Calculated properties

Si3N4 (silicon nitride) (P6_3/m) (β-Si3N4-type structure, in compression along [2-1-10], other stresses relaxed) was studied in r2SCAN (remark: not checked against measurements; the structure may change to another form before the highest stress; the functionals may not fail in the same way), where its ideal strength to Young's modulus ratio equals 0.159.
Within r2SCAN, In (I4/mmm) (body-centred tetragonal structure, in tension along [110], other stresses relaxed) (remark: this method missed its lab check; in r2SCAN the structure is unstable, or nearly so, even before it's strained; so low a stress is rough, and there may be a later peak; the functionals may not fail in the same way; earlier instabilities weren't tested) is found to have an ideal strength to Young's modulus ratio of 0.013.
Within r2SCAN, NiSi (nickel monosilicide) (Pnma) (MnP-type structure, axes b < a < c, in tension along [101], other stresses relaxed) (remark: this method missed its lab check; not well converged with the k-mesh, so an early peak may not be real) is found to have an ideal strength to Young's modulus ratio of 0.032.